At the PBEsol ΔSCF on r2SCAN+rVV10 geometries level, a surface Hf atom (bonded to 6 O, and to 2 F of the adsorbate; 2.0 Å below the adsorbate-free surface's top heavy atom) beside the adsorbed product of the step O-MoF5* + H2O → O-MoF4(OH)* + HF (earlier: MoF6 binds at O-H and loses F as HF) on hydroxylated monoclinic HfO2(-111), with 2.3 terminal OH and 2.3 bridging OH per nm² (coverage 0.76 per nm²) (remark: its lab check passed, but had no case like this; its calibration, in a metal, may not carry over; the product may have lower forms; less sure for a transition metal in a compound) shows a Hf 4f7/2 core-electron binding energy (CEBE) from the adsorbate-free substrate's vacuum level on a scale anchored to one measured line of 21.31 eV.